{"compound": "α-quartz silica", "space_group": "P3221, #154", "system": "F_{i}–F_{i} center, charge -1, spin 1/2, about C1 symmetry, nucleus: O with 2 Si at 1.66 to 1.85 Å, with the most spin", "method": "HSE06", "remark": "this charge is never the stable one; HSE06, which gave the structure, may spread the hole too far", "¹⁷O Fermi contact term [MHz]": -55.1, "¹⁷O axial hyperfine parameter b with A∥ = a + 2b [MHz]": -92.0, "Voronoi atomic spin population ρ [electrons]": 0.575, "spin-up minus spin-down s occupation in the atom's PAW sphere [electrons]": 0.011, "integrated p spin density inside the atomic PAW sphere [electrons]": 0.480}
{"compound": "MoOCl4(a) → MoOCl3(a) + Cl(a) on the Si-terminated (112) face of the tetragonal polymorph of MoSi2", "method": "harmonic transition-state theory on rev-vdW-DF2", "remark": "this method missed its lab check on barriers; the surface itself rearranges; the barrier may be too low, as DFT didn't follow the whole path; it probably has a faster way to split", "log10 of the forward rate coefficient in s⁻¹ at 200 °C": 10.8, "log10 of the forward rate coefficient in s⁻¹ at 300 °C": 11.2, "log10 of the forward rate coefficient in s⁻¹ at 400 °C": 11.4, "300 °C reverse rate constant per site at unit coverages, log10(k/s⁻¹)": -0.6, "log10 of the reactive uptake coefficient per gas-surface collision at T = 300 °C": 0.0}
{"compound": "diamond cubic silicon", "system": "point defect Ta_{i}, using elemental reference phases for the atomic chemical potentials", "method": "r²SCAN with HSE06 band edges", "remark": "a lower state may be missing; not checked against measurements", "defect formation energy at mid-gap [eV]": 2.96, "favoured charge state with the Fermi energy at the middle of the band gap [e]": 0.00}
{"compound": "cubic OsAl", "space_group": "Pm-3m, #221", "method": "RPBE", "remark": "not checked against measurements", "Fermi surface area (both spin channels included) [Å⁻²]": 53.7, "vF (Fermi-surface average) [×10⁵ m/s]": 7.89, "density of states at the Fermi level [states/(eV atom)]": 0.681}